Simulation summary

DFT (r2SCAN) predicts that Cl substituting for Si at the coincidence interface of Si-terminated NiSi2(111) with Ta-terminated WC-type TaN(0001) (substituting for Si 2.7 Å from the interface plane, one solute atom per 0.88 nm², matched at 7:12 surface cells, rotated by 10.9°, TaN strained by -1% and -1%) (remark: not checked against measurements; an idealized interface, with no sites tried inside the TaN; the solute relaxes over 1 Å off that site) has a segregation energy from a substitutional site in bulk NiSi2 (negative if bound) of -0.93 eV.
DFT (r2SCAN) predicts that Co occupying a Si site at the coincidence-site-lattice Σ5 (310)[001] symmetric tilt boundary in fluorite NiSi2 (solute on the Si site 1.2 Å away from the interface plane, boundary area of 0.92 nm² per solute atom) (remark: not checked against measurements) has a segregation energy from a substitutional site in bulk NiSi2 (negative if bound) of 0.10 eV.
DFT (r2SCAN) gives As on a Si site at the Si-terminated NiSi2(111)/N-terminated TiN(111) coincidence interface (solute in place of Si, 1.7 Å away from the interface plane, areal density one solute per 0.88 nm², 7:12 cell matching, rotation angle 10.9°, TiN in-plane strains of -2.8% and -2.8%) (remark: not checked against measurements; an idealized interface, with no sites tried inside the TiN) a segregation energy from a substitutional site in bulk NiSi2 (negative if bound) of -0.48 eV.